Relaxed structures from a DFT study of these cases:
- MoCl5 adsorbed on a full inhibitor layer of butylphosphonic acid (bound by BuPO3H2 → PC4H10O3* + ½ H2; 5.4 per nm²) on bare Co(0001)
- the reaction MoCl5 → MoCl4* + Cl* at a full inhibitor layer of butylphosphonic acid (bound by BuPO3H2 → PC4H10O3* + ½ H2; 5.4 per nm²) on bare Co(0001)
- the reaction [C4H9O3P]H* + MoCl5 → [C4H9O3P]MoCl4* + HCl at a full inhibitor layer of butylphosphonic acid (bound by BuPO3H2 → PC4H10O3* + ½ H2; 5.4 per nm²) on bare Co(0001)
- MoCl5 adsorbed on a full inhibitor layer of butylphosphonic acid (bound by BuPO3H2 → PC4H10O3* + ½ H2; 5.4 per nm²), less one molecule per cell, on bare Co(0001)
- the reaction [C4H9O3P]H* + MoCl5 → [C4H9O3P]MoCl4* + HCl at a full inhibitor layer of butylphosphonic acid (bound by BuPO3H2 → PC4H10O3* + ½ H2; 5.4 per nm²), less one molecule per cell, on bare Co(0001)
- the reaction MoCl5 → MoCl5* (between the inhibitors) at a full inhibitor layer of butylphosphonic acid (bound by BuPO3H2 → PC4H10O3* + ½ H2; 5.4 per nm²), less one molecule per cell, on bare Co(0001)

They can include metastable forms and reference structures, such as a clean host or a free molecule. Learned potentials proposed many of the starting structures, and made any amorphous part.

A slab (C28Cl5Co112H70MoO21P7, net moment 203.9 μB), relaxed in r2SCAN+rVV10 with the first 56 atoms held:
244
Lattice="13.0347 0 0 -6.5174 11.2884 0 0 0 30" pbc="T T F"
Co 3.724 0.537 6
Co 10.242 0.537 6
Co -0.466 1.344 6
Co 6.052 1.344 6
Co 1.862 2.15 6
Co 8.38 2.15 6
Co 4.19 2.957 6
Co 10.707 2.957 6
Co 0 3.763 6
Co 6.517 3.763 6
Co 2.328 4.569 6
Co 8.845 4.569 6
Co -1.862 5.375 6
Co 4.655 5.375 6
Co 0.465 6.182 6
Co 6.983 6.182 6
Co -3.724 6.988 6
Co 2.793 6.988 6
Co -1.397 7.794 6
Co 5.121 7.794 6
Co 0.931 8.601 6
Co 7.448 8.601 6
Co -3.259 9.407 6
Co 3.259 9.407 6
Co -0.931 10.213 6
Co 5.586 10.213 6
Co -5.121 11.02 6
Co 1.397 11.02 6
Co 5.121 0.269 8.001
Co 11.638 0.269 8.001
Co 0.931 1.075 8.001
Co 7.448 1.075 8.001
Co 3.259 1.881 8.001
Co 9.776 1.881 8.001
Co -0.931 2.688 8.001
Co 5.586 2.688 8.001
Co 1.397 3.494 8.001
Co 7.914 3.494 8.001
Co 3.724 4.3 8.001
Co 10.242 4.3 8.001
Co -0.465 5.107 8.001
Co 6.052 5.107 8.001
Co 1.862 5.913 8.001
Co 8.38 5.913 8.001
Co -2.328 6.719 8.001
Co 4.19 6.719 8.001
Co 0 7.526 8.001
Co 6.517 7.526 8.001
Co -4.19 8.332 8.001
Co 2.328 8.332 8.001
Co -1.862 9.138 8.001
Co 4.655 9.138 8.001
Co 0.466 9.945 8.001
Co 6.983 9.945 8.001
Co -3.724 10.751 8.001
Co 2.793 10.751 8.001
Co 10.252 0.54 10.025
Co -0.464 1.367 10.026
Co 6.068 1.355 10.036
Co 1.872 2.178 10.043
Co 7.002 6.176 10.05
Co 2.807 6.989 10.035
Co -1.388 7.804 10.024
Co 5.127 7.819 10.044
Co 7.471 8.626 10.037
Co -3.237 9.44 10.039
Co 3.736 0.534 10.061
Co 8.381 2.179 10.056
Co 4.2 2.987 10.055
Co 10.727 2.975 10.056
Co 0.019 3.775 10.13
Co 6.539 3.78 10.084
Co 2.341 4.565 10.095
Co 8.848 4.575 10.109
Co -1.835 5.38 10.076
Co 4.674 5.36 10.08
Co 0.462 6.173 10.074
Co -3.719 6.991 10.053
Co 0.944 8.625 10.057
Co 3.283 9.409 10.063
Co -0.898 10.231 10.062
Co 5.608 10.198 10.084
Co -5.104 11.011 10.072
Co 1.402 11.013 10.084
Co 11.666 0.253 11.913
Co 0.931 1.082 11.886
Co 3.267 1.902 11.924
Co 9.781 1.887 11.926
Co 5.577 2.686 11.945
Co 4.228 6.731 11.915
Co 6.579 7.535 11.888
Co -4.163 8.373 11.932
Co -1.864 9.154 11.934
Co 5.165 0.318 11.978
Co 7.515 1.082 11.993
Co 10.255 4.331 12.001
Co 6.09 5.166 12.046
Co 1.878 5.961 11.965
Co -2.302 6.77 11.957
Co 0.003 7.565 11.961
Co 2.319 8.331 11.967
Co 2.843 10.773 11.972
Co -0.974 2.651 12.058
Co 1.385 3.475 12.111
Co 7.87 3.483 12.076
Co 3.705 4.328 12.092
Co -0.477 5.096 12.097
Co 8.455 5.957 12.069
Co 4.623 9.105 12.103
Co 6.985 9.941 12.09
Co 0.438 9.953 12.081
Co -3.72 10.78 12.073
O 1.261 7.182 13.55
O 8.754 0.557 13.619
O 9.566 5.272 13.712
O 5.085 1.018 13.832
O 2.756 0.025 14.011
O -1.007 2.243 14.047
O 1.396 3.029 14.033
O 5.918 5.674 14.008
O 6.889 10 14.008
O 7.912 3.441 14.124
O 3.663 4.535 14.113
O -0.474 5.438 14.07
O 4.655 8.822 14.146
O 0.549 10.059 14.121
P 4.094 0.256 14.723
H 10.852 2.895 14.687
P 0.578 6.345 14.685
H 6.414 6.965 14.678
P 1.666 10.915 14.727
H 1.407 0.497 14.805
H 6.584 3.402 14.801
P 9.039 4.264 14.768
H 3.457 9.527 14.775
H -0.868 10.057 14.758
P 0.298 2.39 14.872
P 4.96 4.825 14.869
H 2.355 5.057 14.864
P 5.996 9.119 14.866
O -1.814 10.143 15.094
O 6.736 7.773 15.184
O 10.161 3.337 15.295
O 5.674 3.493 15.253
O 2.784 10.035 15.347
O 0.772 0.997 15.39
O 1.706 5.574 15.435
H -0.929 7.962 15.514
H 6.866 1.294 15.727
H 3.243 2.058 15.901
C -0.083 7.418 15.943
H 7.727 5.803 16.025
C 7.635 0.613 16.102
H -0.672 4.111 16.144
H 3.967 6.543 16.107
C 3.821 1.183 16.22
H 0.705 8.148 16.16
H 5.239 10.872 16.186
C 8.53 5.103 16.259
H 8.499 1.23 16.376
C -0.079 3.235 16.401
C 4.598 5.692 16.383
C 5.704 9.913 16.434
H 4.794 1.571 16.529
H 9.387 5.72 16.554
H 0.866 3.597 16.815
H 5.536 6.107 16.763
H 6.686 10.153 16.853
H 11.331 1.912 16.966
H 3.117 4.244 17.034
H -1.38 6.064 17.015
H 3.999 8.672 16.962
H -0.29 10.551 17.048
H -4.277 11.226 17.037
H 7.257 3.575 17.112
C -0.495 6.678 17.219
C 0.625 11.093 17.307
C 3.134 0.465 17.381
C -0.819 2.366 17.424
C 8.14 4.153 17.4
C 3.921 4.848 17.465
H 0.298 5.987 17.519
C 4.854 9.147 17.451
H 8.947 3.433 17.569
H 1.373 10.34 17.574
H -0.175 1.544 17.746
H -2.719 10.992 17.801
H 4.65 4.145 17.882
H 5.45 8.353 17.911
H 2.15 2.267 17.964
H 3.837 10.939 18.03
H 2.619 6.416 18.121
H -1.603 8.301 18.118
H 6.203 1.512 18.216
H -1.9 4.007 18.29
C 2.743 1.483 18.447
C -0.785 7.62 18.38
C 6.884 0.703 18.51
H 7.107 5.692 18.502
C 4.336 10.097 18.527
C -1.25 3.192 18.63
C 3.357 5.737 18.567
H 0.097 8.247 18.556
C 7.849 4.909 18.69
H 7.822 1.196 18.79
H 3.648 1.98 18.817
Cl -4.565 8.552 18.803
H 8.755 5.439 19.007
H 4.159 6.368 18.96
H 2.528 8.991 18.989
H -0.369 3.675 19.069
H 5.188 10.523 19.07
H 1.077 0.364 19.266
H 10.182 1.882 19.278
H 1.894 4.333 19.347
H 6.432 3.501 19.534
H -2.034 6.253 19.508
C 3.379 9.44 19.51
H -1.161 10.768 19.456
C 1.966 0.899 19.613
C -1.129 6.85 19.647
C 11.072 2.367 19.691
C 2.725 4.949 19.703
C -0.208 11.242 19.7
C 7.362 4.005 19.811
H -0.32 6.166 19.916
H 8.099 3.234 20.049
H 0.47 10.455 20.037
H 11.722 1.581 20.082
H 3.878 8.652 20.076
H 2.573 0.193 20.179
H 3.453 4.283 20.172
H 2.989 10.168 20.224
H 1.638 1.681 20.301
H 6.133 0.623 20.544
H 10.755 2.989 20.53
H 2.342 5.615 20.478
H -1.305 7.521 20.486
Cl 6.084 7.241 20.625
H 7.171 4.582 20.715
Mo 8.124 8.373 21.047
Cl -2.883 9.484 21.488
Cl 8.895 6.554 22.123
Cl 6.974 10.005 22.081

A slab (C28Cl5Co112H70MoO21P7, net moment 203.9 μB), relaxed in r2SCAN+rVV10 with the first 56 atoms held:
244
Lattice="13.0347 0 0 -6.5174 11.2884 0 0 0 30" pbc="T T F"
Co 3.724 0.537 6
Co 10.242 0.537 6
Co -0.466 1.344 6
Co 6.052 1.344 6
Co 1.862 2.15 6
Co 8.38 2.15 6
Co 4.19 2.957 6
Co 10.707 2.957 6
Co 0 3.763 6
Co 6.517 3.763 6
Co 2.328 4.569 6
Co 8.845 4.569 6
Co -1.862 5.375 6
Co 4.655 5.375 6
Co 0.465 6.182 6
Co 6.983 6.182 6
Co -3.724 6.988 6
Co 2.793 6.988 6
Co -1.397 7.794 6
Co 5.121 7.794 6
Co 0.931 8.601 6
Co 7.448 8.601 6
Co -3.259 9.407 6
Co 3.259 9.407 6
Co -0.931 10.213 6
Co 5.586 10.213 6
Co -5.121 11.02 6
Co 1.397 11.02 6
Co 5.121 0.269 8.001
Co 11.638 0.269 8.001
Co 0.931 1.075 8.001
Co 7.448 1.075 8.001
Co 3.259 1.881 8.001
Co 9.776 1.881 8.001
Co -0.931 2.688 8.001
Co 5.586 2.688 8.001
Co 1.397 3.494 8.001
Co 7.914 3.494 8.001
Co 3.724 4.3 8.001
Co 10.242 4.3 8.001
Co -0.465 5.107 8.001
Co 6.052 5.107 8.001
Co 1.862 5.913 8.001
Co 8.38 5.913 8.001
Co -2.328 6.719 8.001
Co 4.19 6.719 8.001
Co 0 7.526 8.001
Co 6.517 7.526 8.001
Co -4.19 8.332 8.001
Co 2.328 8.332 8.001
Co -1.862 9.138 8.001
Co 4.655 9.138 8.001
Co 0.466 9.945 8.001
Co 6.983 9.945 8.001
Co -3.724 10.751 8.001
Co 2.793 10.751 8.001
Co 3.738 0.545 10.044
Co 10.255 0.541 10.02
Co -0.464 1.375 10.02
Co 6.075 1.378 10.04
Co 1.88 2.185 10.043
Co 2.813 6.993 10.043
Co -1.384 7.8 10.021
Co 5.131 7.818 10.049
Co 7.47 8.625 10.038
Co -3.233 9.439 10.029
Co -0.889 10.219 10.028
Co 8.372 2.174 10.071
Co 4.204 2.98 10.084
Co 10.722 2.979 10.052
Co 0.021 3.778 10.128
Co 6.529 3.778 10.09
Co 2.342 4.567 10.096
Co 8.844 4.574 10.101
Co -1.836 5.382 10.079
Co 4.669 5.36 10.081
Co 0.469 6.172 10.07
Co 7.003 6.176 10.052
Co -3.716 6.991 10.052
Co 0.954 8.626 10.056
Co 3.287 9.414 10.059
Co 5.615 10.2 10.088
Co -5.104 11.015 10.067
Co 1.398 11.024 10.106
Co 5.197 0.291 11.893
Co 11.664 0.264 11.909
Co 0.912 1.09 11.87
Co 9.781 1.895 11.915
Co 4.243 6.735 11.928
Co 6.587 7.539 11.899
Co 0.013 7.567 11.949
Co -4.153 8.376 11.932
Co -1.852 9.159 11.923
Co 3.212 1.877 11.969
Co 5.542 2.665 12.028
Co 10.245 4.332 11.998
Co 6.084 5.165 12.035
Co 1.88 5.966 11.967
Co -2.303 6.778 11.961
Co 2.341 8.335 11.977
Co -3.698 10.763 12.049
Co 2.847 10.77 11.97
Co 7.529 1.082 12.088
Co -0.977 2.667 12.05
Co 1.381 3.492 12.109
Co 7.854 3.492 12.065
Co 3.702 4.316 12.099
Co -0.486 5.112 12.095
Co 8.455 5.956 12.064
Co 4.655 9.125 12.095
Co 0.45 9.941 12.079
Co 7.023 9.966 12.079
O 1.262 7.211 13.548
O 8.809 0.519 13.657
O 3.009 0.623 13.689
O 5.435 1.29 13.746
O 9.563 5.269 13.713
O -1.022 2.259 14.045
O 1.33 3.18 14.049
O 5.844 5.877 13.953
O 7.864 3.476 14.121
O 3.656 4.624 14.121
O -0.523 5.517 14.061
O 0.529 10.084 14.132
O 6.97 10.211 14.074
O 4.755 8.971 14.154
P 4.28 0.662 14.568
H 10.822 2.88 14.672
P 0.54 6.407 14.681
H 6.478 7.126 14.653
H -0.894 10.262 14.663
P 1.683 10.884 14.75
H 0.763 0.3 14.782
H 6.57 3.593 14.822
P 9.018 4.265 14.763
H 3.502 9.54 14.785
P 0.272 2.469 14.876
P 4.926 5.032 14.867
H 2.283 5.098 14.889
P 6.079 9.264 14.889
O -1.832 10.492 14.972
O 6.854 7.924 15.135
O 10.116 3.305 15.277
O 0.79 1.093 15.394
O 5.715 3.781 15.352
O 2.759 9.943 15.353
O 1.647 5.626 15.455
H -0.927 8.081 15.482
H 6.959 1.314 15.767
H 3.267 2.369 15.769
C -0.113 7.501 15.926
H 7.677 5.76 16.034
H 3.83 6.749 16.02
C 7.688 0.587 16.136
C 3.915 1.54 16.071
H -0.714 4.179 16.138
H 0.698 8.198 16.164
H 5.291 10.986 16.214
C 8.518 5.101 16.257
C 4.515 5.956 16.333
H 8.578 1.159 16.426
H 4.844 1.992 16.421
C -0.108 3.313 16.405
H 9.352 5.759 16.53
C 5.765 10.031 16.469
H 5.428 6.443 16.688
H 2.438 0.123 16.809
H 0.832 3.704 16.803
H 6.741 10.285 16.898
H 11.313 2.004 17.017
H -1.489 6.202 16.97
H 4.067 8.785 17.011
H -0.273 10.53 17.028
H 7.351 3.502 17.126
H 3.165 4.412 17.056
C 3.276 0.711 17.19
C -0.575 6.766 17.189
C 0.633 11.07 17.321
C 8.187 4.146 17.411
C -0.822 2.455 17.45
C 3.899 5.117 17.457
H 0.179 6.03 17.484
C 4.912 9.281 17.494
H 9.043 3.489 17.6
H 1.37 10.316 17.614
H -2.513 11.287 17.588
H -0.174 1.63 17.757
H 2.131 2.394 17.841
H 4.686 4.515 17.925
H 2.43 6.572 18.011
H 5.511 8.51 17.986
H 3.844 11.066 17.996
H -1.592 8.437 18.104
H 6.155 1.47 18.199
C 2.79 1.645 18.293
H -1.864 4.107 18.344
C -0.817 7.706 18.362
C 6.849 0.681 18.513
H 7.042 5.639 18.457
C 3.23 6.003 18.501
H 0.099 8.278 18.549
C 4.375 10.266 18.53
H 3.644 2.204 18.693
C -1.213 3.286 18.666
C 7.826 4.907 18.679
Cl -4.538 8.576 18.724
H 7.77 1.196 18.809
H 3.956 6.733 18.867
H 1.21 0.366 19.046
H 8.69 5.498 19.004
H 5.219 10.747 19.037
H -0.316 3.761 19.079
H 2.617 9.119 19.083
H 1.93 4.479 19.34
C 2.062 0.939 19.423
H 10.232 1.982 19.36
H -1.187 10.715 19.435
H 6.47 3.443 19.527
H -2.146 6.399 19.467
C -1.211 6.945 19.618
C 3.452 9.638 19.564
C 11.132 2.469 19.748
C 2.673 5.209 19.672
C -0.251 11.214 19.696
C 7.367 4 19.81
H 2.717 0.241 19.944
H -0.442 6.217 19.889
H 11.79 1.685 20.13
H 8.139 3.274 20.075
H 0.438 10.446 20.055
H 1.686 1.653 20.158
H 3.469 4.664 20.185
H 3.986 8.913 20.178
H 3.037 10.399 20.227
H 2.199 5.865 20.404
H 6.055 0.596 20.531
Cl 6.049 7.252 20.483
H -1.36 7.619 20.461
H 10.835 3.097 20.59
H 7.131 4.584 20.698
Mo 8.058 8.433 20.956
Cl -2.986 9.571 21.479
Cl 6.836 10.088 21.872
Cl 8.795 6.645 22.11

A slab (C28Co112H70O21P7, net moment 201.9 μB), relaxed in r2SCAN+rVV10 with the first 56 atoms held:
238
Lattice="13.0347 0 0 -6.5174 11.2884 0 0 0 27.5" pbc="T T F"
Co 3.724 0.537 6
Co 10.242 0.537 6
Co -0.466 1.344 6
Co 6.052 1.344 6
Co 1.862 2.15 6
Co 8.38 2.15 6
Co 4.19 2.957 6
Co 10.707 2.957 6
Co 0 3.763 6
Co 6.517 3.763 6
Co 2.328 4.569 6
Co 8.845 4.569 6
Co -1.862 5.375 6
Co 4.655 5.375 6
Co 0.465 6.182 6
Co 6.983 6.182 6
Co -3.724 6.988 6
Co 2.793 6.988 6
Co -1.397 7.794 6
Co 5.121 7.794 6
Co 0.931 8.601 6
Co 7.448 8.601 6
Co -3.259 9.407 6
Co 3.259 9.407 6
Co -0.931 10.213 6
Co 5.586 10.213 6
Co -5.121 11.02 6
Co 1.397 11.02 6
Co 5.121 0.269 8.001
Co 11.638 0.269 8.001
Co 0.931 1.075 8.001
Co 7.448 1.075 8.001
Co 3.259 1.881 8.001
Co 9.776 1.881 8.001
Co -0.931 2.688 8.001
Co 5.586 2.688 8.001
Co 1.397 3.494 8.001
Co 7.914 3.494 8.001
Co 3.724 4.3 8.001
Co 10.242 4.3 8.001
Co -0.465 5.107 8.001
Co 6.052 5.107 8.001
Co 1.862 5.913 8.001
Co 8.38 5.913 8.001
Co -2.328 6.719 8.001
Co 4.19 6.719 8.001
Co 0 7.526 8.001
Co 6.517 7.526 8.001
Co -4.19 8.332 8.001
Co 2.328 8.332 8.001
Co -1.862 9.138 8.001
Co 4.655 9.138 8.001
Co 0.466 9.945 8.001
Co 6.983 9.945 8.001
Co -3.724 10.751 8.001
Co 2.793 10.751 8.001
Co 3.739 0.545 10.048
Co 10.255 0.542 10.021
Co -0.464 1.377 10.025
Co 6.073 1.376 10.038
Co 1.879 2.185 10.048
Co -3.716 6.992 10.048
Co 2.811 6.99 10.039
Co -1.381 7.8 10.023
Co 5.13 7.818 10.045
Co 7.471 8.626 10.04
Co -3.231 9.437 10.028
Co -0.89 10.223 10.033
Co 8.374 2.178 10.07
Co 4.201 2.981 10.082
Co 10.726 2.98 10.056
Co 0.02 3.776 10.136
Co 6.529 3.779 10.096
Co 2.34 4.567 10.098
Co 8.844 4.573 10.102
Co -1.836 5.381 10.077
Co 4.671 5.359 10.085
Co 0.467 6.172 10.073
Co 7.002 6.174 10.052
Co 0.95 8.626 10.056
Co 3.288 9.415 10.058
Co 5.616 10.201 10.086
Co -5.104 11.014 10.065
Co 1.399 11.025 10.101
Co 5.201 0.295 11.906
Co 11.663 0.26 11.907
Co 0.913 1.082 11.873
Co 9.784 1.898 11.915
Co 4.235 6.736 11.92
Co 6.584 7.539 11.894
Co -4.151 8.376 11.93
Co -1.849 9.158 11.924
Co 3.22 1.867 11.966
Co 5.549 2.663 12.013
Co 10.243 4.34 11.998
Co 6.08 5.166 12.048
Co 1.879 5.963 11.966
Co -2.303 6.779 11.954
Co 0.017 7.564 11.957
Co 2.341 8.338 11.961
Co -3.697 10.763 12.04
Co 2.843 10.775 11.97
Co 7.534 1.083 12.07
Co -0.977 2.662 12.065
Co 1.382 3.484 12.113
Co 7.861 3.494 12.068
Co 3.702 4.312 12.099
Co -0.483 5.109 12.09
Co 8.452 5.961 12.055
Co 4.652 9.123 12.085
Co 0.454 9.943 12.07
Co 7.019 9.96 12.081
O 1.264 7.186 13.572
O 8.807 0.531 13.674
O 2.981 0.575 13.723
O 9.564 5.288 13.729
O 5.411 1.269 13.79
O 5.853 5.824 14.015
O -1.051 2.301 14.104
O 1.337 3.146 14.081
O -0.509 5.464 14.094
O 6.961 10.174 14.106
O 7.893 3.465 14.163
O 3.655 4.563 14.158
O 4.713 8.969 14.178
O 0.541 10.078 14.166
P 4.26 0.614 14.576
P 0.544 6.375 14.686
H 6.424 7.098 14.685
H -0.887 10.238 14.662
H 0.737 0.283 14.794
H 10.829 2.944 14.758
H 6.589 3.534 14.841
P 9.02 4.3 14.781
H 3.48 9.559 14.821
P 1.679 10.906 14.76
P 0.265 2.46 14.898
P 4.932 4.951 14.887
H 2.28 5.078 14.933
P 6.041 9.247 14.896
O -1.826 10.448 14.987
O 6.777 7.894 15.198
O 0.745 1.064 15.422
O 10.131 3.391 15.368
O 5.725 3.697 15.371
H -0.94 8.054 15.398
O 2.762 9.99 15.405
O 1.651 5.619 15.498
H 6.94 1.345 15.748
H 3.185 2.252 15.852
H 7.638 5.837 15.938
C -0.14 7.497 15.895
C 7.682 0.641 16.132
C 3.871 1.441 16.114
H 3.813 6.625 16.102
H 0.654 8.213 16.133
H -0.63 4.186 16.21
C 8.48 5.208 16.229
H 5.205 10.952 16.238
H 8.567 1.234 16.396
C 4.517 5.838 16.384
H 4.784 1.908 16.485
C -0.063 3.29 16.457
H 9.299 5.896 16.468
C 5.726 10.021 16.482
H 5.426 6.332 16.736
H -4.084 11.236 16.734
H 0.897 3.627 16.86
H -1.495 6.159 16.91
H 6.694 10.321 16.893
H 11.323 2.008 17.027
H 4.082 8.716 17.032
H 3.131 4.325 17.078
H -0.263 10.606 17.064
C 3.268 0.507 17.164
H 7.332 3.643 17.177
C -0.657 6.818 17.162
C 0.642 11.157 17.342
C 8.13 4.343 17.441
C -0.819 2.447 17.484
C 3.927 4.955 17.485
C 4.923 9.225 17.509
H -2.501 11.056 17.466
H 0.123 6.176 17.587
H 1.382 10.409 17.648
H 8.998 3.74 17.726
H -0.194 1.611 17.813
H -1.887 8.469 17.79
H 4.7 4.273 17.858
H 5.555 8.449 17.954
H 2.072 2.043 18.063
H 3.768 10.919 18.11
H 6.144 1.559 18.199
H 2.61 6.47 18.221
C -1.098 7.833 18.211
H -1.871 4.112 18.333
H 6.829 5.809 18.332
C 2.784 1.277 18.386
H -0.257 8.497 18.434
C 6.856 0.788 18.518
C 7.68 5.186 18.631
C 3.365 5.787 18.628
C 4.383 10.151 18.593
C -1.239 3.288 18.684
H 7.77 1.325 18.799
H 3.628 1.816 18.835
H 8.48 5.884 18.903
H 4.16 6.421 19.04
H -5.25 11.144 18.995
H -0.353 3.758 19.127
H 5.216 10.685 19.063
H 2.716 8.907 19.206
H 10.163 2.012 19.325
H 1.949 4.31 19.336
H -2.433 6.517 19.304
C 2.131 0.374 19.422
C -1.579 7.172 19.494
H -1.149 10.82 19.469
H 6.463 3.675 19.598
C 6.301 0.042 19.723
C 11.058 2.482 19.743
C 2.754 4.937 19.731
C 3.564 9.432 19.655
C 7.297 4.34 19.837
H -3.689 10.898 19.776
H -0.79 6.556 19.935
H 11.69 1.684 20.14
H 0.489 10.572 20.073
H 8.133 3.714 20.158
H 3.498 4.271 20.175
H -1.883 7.911 20.238
H 4.166 8.69 20.185
H 1.784 0.939 20.29
H 3.171 10.133 20.395
H 2.336 5.553 20.53
H 6.096 0.719 20.554
H 10.747 3.11 20.581
H 6.998 4.96 20.684
